DFT results

SiCl2CH3 adsorbed on the Si-terminated TaSi2(10-12) surface was studied in rev-vdW-DF2, where its shortest Si–Ta bond length between adsorbate and surface equals 2.67 Å, its d(C–H) in the adsorbate equals 1.10 Å, its d(C–Si) in the adsorbate equals 1.88 Å and its longest silicon-chlorine bond length in the adsorbate equals 2.14 Å. SiH4 adsorbed on bare θ-TaN(0001), ending in Ta (coverage 1.12 per nm², intact) was studied in rev-vdW-DF2 (remark: the surface is metastable, as it has a lower form; at best metastable, as a reacted form is lower in r2SCAN+rVV10), where its shortest bond from adsorbate Si to surface Ta equals 2.57 Å. trisilylamine adsorbed on bare Ta(110) (coverage 0.81 per nm², reacted: split into Si3NH3 (on Ta) and 6 × H (on Ta), 6 Si-H bonds opened) was studied in rev-vdW-DF2, where its shortest bond from adsorbate Si to surface Ta equals 2.53 Å.